First-principles data

When the gas-phase reaction MoCp(CO)2(NO) → Mo(CO)2(NO) + Cp is calculated with PBE0-D3(BJ), the shortest Mo-C bond to the ligand that leaves, measured in the reactant before dissociation is 2.339 Å, the d_max(Mo-C) to the leaving ligand in the reactant is 2.385 Å, the summed Wiberg-Mayer bond order to the departing ligand is 1.08, the sum of Bader atomic charges over the leaving ligand in the reactant is -0.37 e and the electronic dissociation energy to unrelaxed fragments is 554 kJ/mol.
When the gas-phase reaction Mo(cod)(CO)4 → Mo(CO)4 + cod (cod: 1,5-cyclooctadiene) is calculated with PBE0-D3(BJ), the shortest Mo-C bond to the ligand that leaves, measured in the reactant before dissociation is 2.426 Å, the d_max(Mo-C) to the leaving ligand in the reactant is 2.438 Å, the summed Wiberg-Mayer bond order to the departing ligand is 1.05, the sum of Bader atomic charges over the leaving ligand in the reactant is -0.12 e and the electronic dissociation energy to unrelaxed fragments is 306 kJ/mol.